When MnFe₂HfSb(PO₄)₆ (space group P1) is calculated with r2SCAN+U, the formation enthalpy is -2.38 eV per atom.